First-principles data

TaNb2N3 in P-6m2, hexagonal, (11-20) surface, 5.9 Å thick by PBEsol => E_vac − EF 4.20 eV
full-Heusler VMn2Si, (110) surface, 7.9 Å thick by PBEsol (remark: doubtful) => E_vac − EF 4.85 eV
W5Mo2 in Fmmm, orthorhombic, (100) surface, 6.3 Å thick by PBEsol (remark: doubtful: the cells may differ in a second way, such as a distortion that only some of them made, so their differences needn't come from the stated change) => E_vac − EF 4.31 eV
HfNiSi, (110)-oriented slab, slab thickness of about 10 Å, indexed in the ordered cell, Hf atoms nearest the surface replaced with Pd by HSE03 (remark: doubtful: this k-mesh is coarse for a metal) => E_vac − EF 4.64 eV